Simulation summary

Mn2Fe4PdPtCo4 in C2/m by MACE-MPA-0 (machine-learned potential) -> ΔEf -0.05 eV/atom
Zr4CN in I41md by optB88-vdW (remark: doubtful: it includes the strain energy of another functional's geometry) -> ΔEf -1.05 eV/atom
Cu2ZnCl4 in I-42m by PET-OMat-S (machine-learned potential) -> ΔEf -0.87 eV/atom
VRuNiGa in I-4m2 by mBEEF (remark: doubtful: it includes the strain energy of another functional's geometry) -> ΔEf -0.45 eV/atom
La4Se3SO4 in Cm by vdW-DF2 (remark: doubtful: it includes the strain energy of another functional's geometry) -> ΔEf -2.79 eV/atom
GaAlSe3 in Cmc21, freestanding sheet, 1 layer thick by PET-OMat-S (machine-learned potential) (remark: doubtful: it includes the strain energy of another functional's geometry) -> ΔEf -0.69 eV/atom
ordered Cd0.5Zn0.5GeAs2 in I-4 by LDA -> ΔEf -0.05 eV/atom
Sn2Te2Se in R-3m, freestanding sheet, 1 layer thick by HSE06 (remark: doubtful: it includes the strain energy of another functional's geometry) -> ΔEf -0.24 eV/atom
W2Pt6Cu3Ag in I4mm by LDA (remark: doubtful: it includes the strain energy of another functional's geometry) -> ΔEf -0.17 eV/atom
MgPb5Cu4In4 in C2/m by PET-OMat-S (machine-learned potential) -> ΔEf 0.11 eV/atom
PbMn2Br6 in C2/m, freestanding sheet, 1 layer thick by LDA -> ΔEf -1.05 eV/atom
ordered Hf0.2Zr0.2Ti0.6N in R3m by PBEsol -> ΔEf -1.88 eV/atom
TaMnNi6 in P4/mmm by r2SCAN -> ΔEf -0.27 eV/atom
CoSe in R-3m by LDA (remark: doubtful: it includes the strain energy of another functional's geometry) -> ΔEf -0.26 eV/atom; vs measured: CoSe (P63/mmc): formation enthalpy -14.6 kcal/mol, or -0.317 eV/atom (298 K)
Zr3SSe3Te2 in Cm by optB88-vdW (remark: doubtful: it includes the strain energy of another functional's geometry) -> ΔEf -1.37 eV/atom
Pd2Au2Ag3 in C2/m by MS-B86bl (remark: doubtful: it includes the strain energy of another functional's geometry) -> ΔEf -0.08 eV/atom